Calculated properties

With r2SCAN+rVV10, we obtain for the band of the antisymmetric C-H stretch of CH2 bonded to C and N (one mode per cell) at the reacting site after the step O-H* + (O)2Hf(NEtMe)2* → (O)3Hf(NEtMe)* + HNEtMe (earlier: Hf(NEtMe)4 binds at O-H and loses NEtMe as HNEtMe, then the grafted group loses NEtMe as HNEtMe to another O-H) on amorphous SiO$_{2}$ slab bearing 4.1 OH per square nanometer of surface (1.5 nm² supercell) (remark: such values missed their lab check in r2SCAN+rVV10; one small patch, and a learned potential made the glass; the product may have lower forms) a vibrational frequency in the harmonic approximation of 3030 cm^-1, a ν$_{anh}$ (Morse estimate) of 2895 cm^-1 and a harmonic frequency ω of the deuterated analog (D for H) of 2244 cm^-1.